Simulation summary

Compound & Symmetry & Method & net magnetic moment μ [μ_B/atom] \\
\hline
TiPtZn & P-62m & r2SCAN meta-GGA & 0.17 \\
monoclinic Li$_2$Co(CO$_3$)$_2$·4H$_2$O & C2/c & r2SCAN+U+rVV10 & 0.00 \\
monoclinic K$_2$CoPt$_2$O$_6$ & C2/m & r2SCAN+U & 0.27 \\
Cs2NaAmI6 & Fm-3m & r2SCAN+rVV10 & 0.60 \\
monoclinic AgMo$_3$O$_6$(PO$_4$)$_2$ & P2$_1$/m & r2SCAN+U & 0.05 \\
Zr3Co2Zn & P4/mmm & r2SCAN meta-GGA & 0.00 \\
monoclinic Mo$_2$Co$_3$Rh$_3$ & Pm & r2SCAN meta-GGA & 0.00 \\
tetragonal Y$_5$AgAu$_2$ & I4/mcm & r2SCAN meta-GGA & 0.10 \\
rhombohedral Zn$_2$V$_3$O$_8$ & R-3m & r2SCAN+U & 0.00 \\
tetragonal Tl$_4$PuO$_5$ & I4/m & r2SCAN+U & 0.00 \\
CuOsO4 & P2/c & r2SCAN meta-GGA & 0.16 \\
tetragonal YCr$_4$C$_4$ & I4/m & r2SCAN meta-GGA & 0.40 \\
cubic Cs$_2$IrBr$_6$ & Fm-3m & r2SCAN+rVV10 & 0.11 \\
hexagonal V$_2$Co$_{12}$P$_7$ & P-6 & r2SCAN meta-GGA & 0.62 \\
tetragonal GdFe$_2$Si$_2$ & I4/mmm & r2SCAN meta-GGA & 2.42 \\
β-CrO(OH) & Pmn2$_1$ & r2SCAN+U & 0.00 \\
Y7Rh2Pd2 & Imm2 & r2SCAN meta-GGA & 0.08 \\
cubic TiTcCoSn & F-43m & r2SCAN meta-GGA & 0.00 \\
monoclinic Sc(O$_2$)(PO$_4$) & P2$_1$/c & r2SCAN meta-GGA & 0.00 \\
Zr4FeAu & P4/mcc & r2SCAN meta-GGA & 0.00 \\
Fe3B7O14 & Cc & r2SCAN+U & 0.12 \\
CoNi2Ga4 & I4/mmm & r2SCAN meta-GGA & 0.17 \\
EuCo8P5 & Pmmn & r2SCAN meta-GGA & 0.83 \\
tetragonal CoPd$_8$ & I4/mmm & r2SCAN meta-GGA & 0.52 \\
rhombohedral Sc$_5$Al$_2$ & R-3m & r2SCAN meta-GGA & 0.00 \\
tetragonal VAu$_6$In & P4/mmm & r2SCAN meta-GGA & 0.00 \\
tetragonal Zr$_3$Mn$_2$Ni & P4/mmm & r2SCAN meta-GGA & 0.00 \\
tetragonal PbPa$_2$NpO$_8$ & I-4m2 & r2SCAN meta-GGA & 0.25 \\
monoclinic RbPaTe$_2$Cl & P2$_1$/m & r2SCAN+rVV10 & 0.00 \\
monoclinic Ni$_2$Pd$_3$Cu$_4$ & C2/m & r2SCAN meta-GGA & 0.00 \\
monoclinic Fe$_2$TeS$_3$ & Pm & r2SCAN meta-GGA & 0.03 \\
monoclinic AgAu$_2$F$_8$ & C2 & r2SCAN meta-GGA & 0.09 \\